CsAgZnS2 (cesium silver zinc sulfide) (Cmme, no. 67) by r2SCAN+rVV10 -> formation energy -0.93 eV/atom
Ba3Pt2In9 (Immm) by r²SCAN -> formation energy -0.57 eV/atom
intermetallic La5Ir2Ag (I4/mcm, no. 140) by r²SCAN -> formation energy -0.57 eV/atom
RaSc2(SeO3)4 (P-1, no. 2) by r²SCAN -> formation energy -1.98 eV/atom
C26H34Br4Ru2 (P-1, no. 2) by r2SCAN+rVV10 -> formation energy -0.12 eV/atom
Y5Ag (C2/m) by r²SCAN -> formation energy -0.05 eV/atom
KNaMnO2 (potassium sodium manganese oxide) (Cccm, no. 66) by r2SCAN+U -> formation energy -1.68 eV/atom
intermetallic LaPdPt (Cmcm, no. 63) by r²SCAN -> formation energy -0.99 eV/atom